Calculated properties

With r2SCAN, we obtain for interstitial H in amorphous InGaZnO4 (charge -1, as a hydroxyl whose O is bonded to Ga at 1.90 Å, In at 2.32 Å, with the next O 1.9 Å from H) (remark: a learned potential made the glass; this method's wavenumbers just missed their lab check) a harmonic vibrational frequency of the O-H stretch of 3390 cm⁻¹, an O–H bond distance of 0.982 Å and a H Bader charge of 0.60 e.
With r2SCAN, we obtain for interstitial H in non-crystalline Ga-Zn oxide of metal ratio Ga:Zn = 2:1 (total charge +1, hydroxyl O with neighbours Ga (1.86 Å) and Zn (1.93 Å), 1.59 Å between H and the next O) (remark: a learned potential made the glass; this method's wavenumbers just missed their lab check) a harmonic vibrational frequency of the O-H stretch of 2964 cm⁻¹, an O–H bond distance of 1.001 Å and a H Bader charge of 0.63 e.
Calculations on interstitial H in amorphous In-Ga-Zn oxide (In:Ga:Zn = 5:1:6) (charge +1, as a hydroxyl whose O is bonded to In at 2.06 Å, In at 2.42 Å, with the next O 1.79 Å from H) with r2SCAN (remark: a learned potential made the glass; this method's wavenumbers just missed their lab check) yield a harmonic vibrational frequency of the O-H stretch of 3341 cm⁻¹, an O–H bond distance of 0.983 Å and a H Bader charge of 0.61 e.
Calculations on interstitial H in amorphous In-Ga-Zn-O with an In:Ga:Zn atomic ratio of 1:3:6 (q = -1, hydroxyl site: O coordinated by Zn (1.97 Å), Zn (2.18 Å), In (2.20 Å), next O 2.25 Å away from H) with r2SCAN (remark: a learned potential made the glass; this method's wavenumbers just missed their lab check) yield a harmonic vibrational frequency of the O-H stretch of 3609 cm⁻¹, an O–H bond distance of 0.974 Å and a H Bader charge of 0.59 e.
With r2SCAN, we obtain for interstitial H in non-crystalline Sn-Zn oxide of metal ratio Sn:Zn = 1:2 (total charge +1, hydroxyl O with neighbours Zn (1.99 Å) and Sn (2.10 Å), 2.09 Å between H and the next O) (remark: a learned potential made the glass; this method's wavenumbers just missed their lab check) a harmonic vibrational frequency of the O-H stretch of 3542 cm⁻¹, an O–H bond distance of 0.976 Å and a H Bader charge of 0.60 e.
With r2SCAN, we obtain for interstitial H in amorphous In-Ga-Zn-O with an In:Ga:Zn atomic ratio of 1:1:2 (total charge +1, hydroxyl O with neighbours Zn (1.97 Å) and In (2.13 Å), 1.75 Å between H and the next O) (remark: a learned potential made the glass; this method's wavenumbers just missed their lab check) a harmonic vibrational frequency of the O-H stretch of 3273 cm⁻¹, an O–H bond distance of 0.986 Å and a H Bader charge of 0.61 e.
With r2SCAN, we obtain for interstitial H in amorphous In-Ga-Zn-O with an In:Ga:Zn atomic ratio of 1:4:1 (q = -1, O–H configuration, O bonds to Ga/Zn/Ga of 1.99/2.11/2.13 Å, second-shortest H–O distance 2.11 Å) (remark: a learned potential made the glass; this method's wavenumbers just missed their lab check) a harmonic vibrational frequency of the O-H stretch of 3692 cm⁻¹, an O–H bond distance of 0.968 Å and a H Bader charge of 0.59 e.
Calculations on interstitial H in amorphous In-Ga-Zn oxide (In:Ga:Zn = 2:3:1) (charge -1, as a hydroxyl whose O is bonded to Ga at 2.01 Å, Zn at 2.05 Å, Ga at 2.14 Å, with the next O 1.75 Å from H) with r2SCAN (remark: a learned potential made the glass; this method's wavenumbers just missed their lab check) yield a harmonic vibrational frequency of the O-H stretch of 3048 cm⁻¹, an O–H bond distance of 1.000 Å and a H Bader charge of 0.63 e.
Calculations on interstitial H in amorphous In-Ga-Zn oxide (In:Ga:Zn = 1:3:2) (charge +1, as a hydroxyl whose O is bonded to Ga at 1.86 Å, In at 2.13 Å, with the next O 2.19 Å from H) with r2SCAN (remark: a learned potential made the glass; this method's wavenumbers just missed their lab check) yield a harmonic vibrational frequency of the O-H stretch of 3607 cm⁻¹, an O–H bond distance of 0.973 Å and a H Bader charge of 0.61 e.
Calculations on interstitial H in non-crystalline In-Ga oxide of metal ratio In:Ga = 1:2 (q = -1, O–H configuration, O bonds to Ga/In/Ga of 2.09/2.22/2.30 Å, second-shortest H–O distance 1.93 Å) with r2SCAN (remark: a learned potential made the glass; this method's wavenumbers just missed their lab check) yield a harmonic vibrational frequency of the O-H stretch of 3509 cm⁻¹, an O–H bond distance of 0.978 Å and a H Bader charge of 0.60 e.
With r2SCAN, we obtain for interstitial H in amorphous In-Ga-Zn-O with an In:Ga:Zn atomic ratio of 3:2:1 (charge -1, H bonded to an O whose neighbours are Ga at 2.04 Å, In at 2.19 Å, In at 2.27 Å, next O at 1.81 Å from the H) (remark: a learned potential made the glass; this method's wavenumbers just missed their lab check) a harmonic vibrational frequency of the O-H stretch of 3357 cm⁻¹, an O–H bond distance of 0.983 Å and a H Bader charge of 0.61 e.
With r2SCAN, we obtain for interstitial H in non-crystalline In-Zn oxide of metal ratio In:Zn = 1:2 (q = -1, H attached to an O that binds Zn at 2.07 Å, 2.09 Å and 2.20 Å, with the second-nearest O 1.99 Å from H) (remark: a learned potential made the glass; this method's wavenumbers just missed their lab check) a harmonic vibrational frequency of the O-H stretch of 3523 cm⁻¹, an O–H bond distance of 0.976 Å and a H Bader charge of 0.56 e.